First-principles data

* Ta₄LiNaK₂O₁₂ [Amm2]: HSE03 (remark: doubtful: it includes the strain energy of another functional's geometry) enthalpy of mixing ΔH_mix from the Pmm2 end members KLiTa₂O₆ and KNaTa₂O₆ 0.860 meV atom⁻¹